Within HSE06+D3(BJ), Te substituting for S in AgAuS in P21/m (1 in 12) is found to have a calculated widest DOS gap near the Fermi level EF of 0.960 eV and a calculated highest occupied to lowest unoccupied eigenvalue gap of 0.960 eV.

Ti₂Ni₃Cu₃ (101̄0) in R32 (film 7.8 angstroms in thickness) was studied in SOGGA, where its E_vac − EF equals 4.4 eV.

Within PBEsol, a neutral Zn vacancy in UNi4Zn in F-43m (24-atom cell, from the pure elements) is found to have an energy of formation of 1.6 eV.

Within HSE06, Ag_Sr in SrSc₂Te₄ in P2₁/m (1 of 4 replaced) (remark: doubtful: it includes the strain energy of another functional's geometry) is found to have a substitution energy E_sub of 4.3 eV.

Neutral Nᵢ in Cu₅Ge in R32 (supercell of 24 atoms) was studied in r2SCAN, where its DOS within ~0.4 eV of EF equals 0.273 states/eV per atom.

Within BEEF-vdW, the (10-10) surface of SrMgAg2Zn2 in P-3m1 (11.7 Å film) is found to have an E_vac − EF of 4.1 eV.

Within HSE06, Pt₅In₂Ga in Pbam is found to have a DOS within ~0.4 eV of EF of 0.251 states/eV per atom and an excess enthalpy over a mechanical mixture of Pbam Pt₅Ga₃ and Pbam Pt₅In₃ of -6.788 meV atom⁻¹.

Within HSE06, a neutral P interstitial in Ga4Al3P3As4 in R3m (42-atom cell, from the pure elements) (remark: doubtful: it includes the strain energy of another functional's geometry) is found to have an energy of formation of 3.2 eV.